{"formula": "Ni2CoFe3(010)", "sg": "C2/m, No. 12", "case": "5.4 Å thick", "xc": "PBE", "specific surface energy [J/m2]": 2.34}
{"formula": "Te5Se(100)", "sg": "C2, No. 5", "case": "17.6 Å thick", "xc": "r2SCAN+rVV10", "specific surface energy [J/m2]": 0.56}
{"formula": "RuCuAl", "sg": "F-43m", "case": "(110) surface, 7.9 Å film", "xc": "PET-OMAD-S (machine-learned potential)", "specific surface energy [J/m2]": 1.63}
{"formula": "AlVC2", "sg": "P63mc", "case": "(10-10) surface, 8.6 Å film", "xc": "PET-OMat-S (machine-learned potential)", "specific surface energy [J/m2]": 1.66}
{"formula": "AgCo(10-10)", "sg": "R-3m, No. 166", "case": "4.6 Å thick", "xc": "PET-OMat-S (machine-learned potential)", "specific surface energy [J/m2]": 1.03}
{"formula": "CaSrGe(001)", "sg": "Pnma, No. 62", "case": "4.6 Å thick", "xc": "PBEsol+D3(BJ)", "remark": "doubtful: it includes the strain energy of another functional's geometry", "specific surface energy [J/m2]": 0.85}
{"formula": "rutile WO2(100)", "case": "10.0 Å thick", "xc": "PBEsol", "remark": "doubtful: it includes the strain energy of another functional's geometry", "specific surface energy [J/m2]": 1.75}
{"formula": "Sn2CuZr(100)", "sg": "P4/nmm, No. 129", "case": "8.3 Å thick", "xc": "PBEsol", "specific surface energy [J/m2]": 1.39}
{"formula": "Sn2Ge4Se3Te3", "sg": "Cm", "case": "(010) surface, 18.8 Å film", "xc": "rev-vdW-DF2", "remark": "doubtful: it includes the strain energy of another functional's geometry", "specific surface energy [J/m2]": 0.42}
{"formula": "TiS(11-20)", "sg": "P-6m2, No. 187", "case": "11.4 Å thick", "xc": "PBE", "specific surface energy [J/m2]": 1.65}
{"formula": "NiFe", "sg": "R-3m", "case": "(10-11) surface, 8.5 Å film", "xc": "PBEsol", "specific surface energy [J/m2]": 2.57}
{"formula": "Au2O3(010)", "sg": "Fdd2, No. 43", "case": "9.6 Å thick", "xc": "r2SCAN", "specific surface energy [J/m2]": 1.42}
{"formula": "baddeleyite-type TiO2(001)", "sg": "P21/c, No. 14", "case": "7.5 Å thick", "experimental value": "TiO2 (rutile, P42/mnm): mean surface energy 2.2 J/m² (surface enthalpy)", "xc": "r2SCAN", "specific surface energy [J/m2]": 0.86}
{"formula": "GdN(001)", "sg": "Fm-3m, No. 225", "case": "4.9 Å thick", "xc": "PBEsol", "remark": "doubtful: it includes the strain energy of another functional's geometry", "specific surface energy [J/m2]": 0.91}
{"formula": "ZrHf3N4(100)", "sg": "Imm2, No. 44", "case": "6.2 Å thick", "xc": "r2SCAN", "remark": "doubtful: it includes the strain energy of another functional's geometry", "specific surface energy [J/m2]": 2.71}
{"formula": "CuTi(11-20)", "sg": "P-6m2, No. 187", "case": "6.8 Å thick", "xc": "PBE", "specific surface energy [J/m2]": 1.58}
{"formula": "TaTiSi4(110)", "sg": "C2/m, No. 12", "case": "10.3 Å thick", "xc": "r2SCAN", "remark": "doubtful: it includes the strain energy of another functional's geometry", "specific surface energy [J/m2]": 1.77}
{"formula": "GaInPAs(11-20)", "sg": "P3m1, No. 156", "case": "6.1 Å thick", "xc": "PBE", "remark": "doubtful: it includes the strain energy of another functional's geometry", "specific surface energy [J/m2]": 0.44}
{"formula": "TiIrO4", "sg": "Cmmm", "case": "(010) surface, 12.9 Å film", "xc": "PBEsol", "specific surface energy [J/m2]": 0.96}
{"formula": "2-MnP4(010)", "sg": "P-1, No. 2", "case": "21.7 Å thick", "xc": "MACE-MPA-0 (machine-learned potential)", "specific surface energy [J/m2]": 0.76}
{"formula": "Cu2HfP2", "sg": "P-3m1", "case": "(0001) surface, 12.1 Å film", "xc": "RPBE", "remark": "doubtful: it includes the strain energy of another functional's geometry", "specific surface energy [J/m2]": 0.62}
{"formula": "γ-Y2Si2O7(010)", "case": "16.2 Å thick", "xc": "AM05", "remark": "doubtful: it includes the strain energy of another functional's geometry", "specific surface energy [J/m2]": 1.11}
{"formula": "Zn5SSe2Te2", "sg": "R3m", "case": "(11-20) surface, 8.1 Å film", "xc": "SevenNet-0+D3(BJ) (machine-learned potential)", "specific surface energy [J/m2]": 0.46}
{"formula": "CoMn(110)", "sg": "Pm-3m, No. 221", "case": "9.9 Å thick", "xc": "optB86b-vdW", "remark": "doubtful: it includes the strain energy of another functional's geometry", "specific surface energy [J/m2]": 2.82}
{"formula": "Nb", "sg": "Im-3m", "case": "(110) surface, 4.6 Å film", "experimental value": "Nb (Im-3m): mean surface energy 2.1 J/m² (high temperature, printed temperature unit doubtful)", "xc": "MEAM (force field)", "specific surface energy [J/m2]": 2.16}
{"formula": "AlGa3N4(010)", "sg": "Cm, No. 8", "case": "7.9 Å thick", "xc": "MACE-MPA-0 (machine-learned potential)", "specific surface energy [J/m2]": 1.70}
{"formula": "zinc-blende AlAs(110)", "sg": "F-43m, No. 216", "case": "4.1 Å thick", "xc": "PBE+D3(BJ)", "specific surface energy [J/m2]": 0.80}
{"formula": "Al2Ga2P3As(11-20)", "sg": "R3m, No. 160", "case": "5.9 Å thick", "xc": "LDA", "remark": "doubtful: it includes the strain energy of another functional's geometry", "specific surface energy [J/m2]": 1.04}
{"formula": "NiCo2Si6(11-20)", "sg": "P-3m1, No. 164", "case": "3.8 Å thick", "xc": "PET-OMat-S (machine-learned potential)", "specific surface energy [J/m2]": 1.50}
{"formula": "2H-GaP(11-20)", "case": "5.8 Å thick", "experimental value": "GaP (F-43m): surface energy 1.5 J/m² (single crystal, (110) face, indentation bend fracture)", "xc": "PET-MAD-S 1.6 (machine-learned potential)", "specific surface energy [J/m2]": 0.85}
{"formula": "NiCu3(111)", "sg": "Pm-3m, No. 221", "case": "6.1 Å thick", "xc": "PBEsol", "specific surface energy [J/m2]": 1.80}
{"formula": "monoclinic AlNbO4", "sg": "C2/m", "case": "(100) surface, 5.8 Å film", "xc": "MACE-MPA-0 (machine-learned potential)", "specific surface energy [J/m2]": 0.63}